DFT results

| Crystal | Case | Method | Remark | Result |
|---|---|---|---|---|
| (111) facet of In2O3 in the bixbyite structure, hydroxylated to 3.4 bridging OH per nm² | C atom (in C9H21O3Ti; bonded to H, O and 2 C; one of 3 alike) of the adsorbed product of the step O-H* + Ti(OiPr)4 → O-Ti(OiPr)3* + iPrOH, adsorbed at a surface density of 0.56 × 10¹⁴ per cm² | PBEsol ΔSCF on r2SCAN+rVV10 geometries | its lab check passed, but had no case like this; the product may have lower forms | C 1s core ionization energy (relative to the vacuum level of the surface with no adsorbate, calibrated using one experimental peak) 290.78 eV |
| distorted form of the adsorbate-free c-TaN(100) surface | F atom (bonded to W, and to Ta of the surface; F-W 2.02 Å, F-surface Ta 2.33 Å) of intact adsorbed WF6, adsorbed at a surface density of 0.65 × 10¹⁴ per cm² | RPBE ΔSCF on r2SCAN+rVV10 geometries | not checked against measurements; the thin slab distorts; the surface is metastable, as it has a lower form; a lower magnetic state wasn't used; the slab is probably too thin, so it may be 0.4 eV off; a bond of the surface opens | F 1s binding energy shift relative to F bonded to W in gas-phase WF6 (work function of the adsorbate-free surface added) -5.63 eV |
| c-boron nitride | nitrogen-site carbon complexed with nitrogen-site carbon (C_N–C_N), charge -1, spin 1/2, about C2v symmetry, nucleus: N with 4 B at 1.56 to 1.59 Å, 2.58 Å from the atom with the most spin, mean of 2 alike | PBEsol on HSE06 geometries | - | isotropic part of the nitrogen-14 hyperfine tensor 5.73 MHz; ¹⁴N anisotropic hyperfine constant b (A∥ = a + 2b) 2.15 MHz; ¹⁴N NQCC 0.21 MHz; atomic spin population (Voronoi partitioning) 0.035 electrons |
| zinc-blende gallium(III) phosphide | native gallium interstitial (Ga_i), spin state with total moment 0 μB for defect charge +1 and 1 μB for defect charge 0 | HISS | one charge is never the lowest (negative U); such values missed their lab check | E_rel (q = +1, from the q = 0 geometry) 1.06 eV |